Computed values

According to HSE06, K1 O6 Ru2 Sc1 (space group Imm2, orthorhombic) has a D(E) averaged from about 0.2 eV below to about 0.2 eV above EF of 0.205 states/eV per atom, a spin polarization near EF of -100 % and a maximum local spin moment of 1.203 μ_B.
At the HSE06 level, a (11-20)-oriented Co5 Fe3 surface (space group P3m1, trigonal) (3.7 Å slab) shows a D(E) averaged from about 0.2 eV below to about 0.2 eV above EF of 0.223 states/eV per atom, a spin polarization near EF of -2.83 % and a maximum local spin moment of 3.275 μ_B.